First-principles data

Within MACE-MPA-0 (machine-learned potential), Sn7Se5Te2 (R-3m, no. 166) is found to have a volume of 29.0 Å³ per atom.

Within SG4, Hf4N3 (C2/m, no. 12) is found to have a calculated E_g of 0.00 eV.

MnFeRhGe (F-43m, no. 216) was studied in PBEsol, where its volume equals 12.3 Å³ per atom.

Mn2CuGaN (P4/mmm, no. 123) was studied in PBEsol+SOC (remark: not the ground state), where its N(E) within ~0.2 eV of E_F equals 0.717 states/eV per atom, its maximum spin magnetic moment on a single atom equals 2.762 μ_B and its maximum absolute m_orb over all atomic sites equals 0.035 μ_B.

Mn2Pd3Ge (P-3m1, no. 164) (at p = 6 GPa) was studied in MACE-MPA-0 (machine-learned potential), where its volume equals 14.6 Å³ per atom.

Ti2PtNiSi2 (R3m, no. 160) was studied in PBEsol, where its elastic modulus C13 equals 108.8 GPa, its elastic modulus C33 equals 310.6 GPa, its elastic modulus C44 equals 79.38 GPa, its median energy of optical excitations equals 2.663 eV, its ν_VRH equals 0.294 and its polycrystalline longitudinal elastic wave velocity v_l equals 6.224 km s⁻¹.

Within PBEsol, MnBO3 (R-3c, no. 167) is found to have a maximum spin magnetic moment on a single atom of 3.732 μ_B.

Within PET-OMAD-S (machine-learned potential), ordered SnS0.4Te0.6 (R-3m, no. 166) (remark: without LO-TO splitting) is found to have a highest optical phonon frequency at Γ of 201 1/cm.